Computed values

Compound; Space group; Case; Functional; Result
(100)-oriented CaLa2ThN4 surface; No. 139; 7.7 Å thin film; HSEsol; ionization potential (IP) 3.4 eV
pyrochlore calcium pyroniobate; -; point defect Rh_Nb, substituted fraction x = 1/8; r2SCAN+D3(BJ); "net spin magnetisation per cell 2 Bohr magnetons; largest atomic spin magnetic moment 0.829 Bohr magnetons"